When a Zn atom (neighbours O at 1.95, 1.96 and 2.03 Å; H at 1.68 Å; nearest metal Zn at 2.98 Å; 1.68 Å from the defect) at an O vacancy holding one H (charge +1; as H on metal; the missing O was bonded to 2 In and 2 Zn; nearest metals Zn at 1.9 Å, In at 2.2 Å, In at 2.4 Å, Zn at 2.7 Å and Zn at 3.6 Å) in amorphous In-Zn oxide (In:Zn = 1:5) is calculated with HSE06 on r2SCAN geometries (remark: such values missed their lab check; a learned potential made the glass), the ⁶⁷Zn C_Q is 13.4 MHz and the quadrupolar asymmetry parameter ηQ is 0.64.